Computed values

MS1 predicts that Fr$_{4}$IrO$_{4}$ (space group C2/m) (remark: not the ground state) has a calculated gap between filled and empty levels of 0.618 eV.
LDA+U predicts that CuSiO3 (space group Pmma) (remark: not the ground state) has a calculated gap between filled and empty levels of 1.816 eV.
HSE06 predicts that Sr substituting for Rb (site 2 of 2) in Rb2ThSnS4 (space group P2/m) (1 in 8) has a calculated gap between filled and empty levels of 0.000 eV.
r²SCAN+D3(BJ) predicts that a Si$_{\mathrm{Sn}}$ center in stannite Cu$_{2}$CdSnSe$_{4}$ (space group I$\bar{4}$2m) (12.5% Si doping) has a calculated gap between filled and empty levels of 0.060 eV.
rVV10 predicts that an I$_{\mathrm{Se}}$ center in ordered InTe$_{0.5}$Se$_{0.5}$ (space group Cm) (1 out of 9) (remark: doubtful: it relaxed to a cell whose proportions differ from the given one's by over 8%) has a calculated gap between filled and empty levels of 0.000 eV.
PBEsol gives Ba$_{2}$SrSb$_{2}$ (space group P$\bar{3}$m1) a calculated gap between filled and empty levels of 0.181 eV.
LDA predicts that S substituting for Sb in InAl3P2Sb2 (space group Cmm2) (25% S) has a calculated gap between filled and empty levels of 0.000 eV.
PBEsol gives Ge substituting for C in Ta3Al2C (space group P4132) (1 in 4) a calculated gap between filled and empty levels of 0.000 eV.
N12-SX predicts that V substituting for Cu in CuCNS (space group P63mc) (1 in 8) has a calculated gap between filled and empty levels of 0.429 eV, a net spin moment of the cell of 4 μB and a largest spin moment on one atom of 2.713 μB.
HSE06 predicts that Pt substituting for Ag (site 1 of 2) in Fr2Ag2HfSe4 (space group C2) (1 in 8) has a calculated gap between filled and empty levels of 1.286 eV, a net spin moment of the cell of 1 μB and a largest spin moment on one atom of 0.500 μB.
vdW-DF-cx predicts that InBi (space group P63mc) has a calculated gap between filled and empty levels of 0.000 eV.
LDA gives Cd$_{5}$Hg$_{3}$S$_{4}$Se$_{4}$ (space group R3m) a calculated gap between filled and empty levels of 0.000 eV.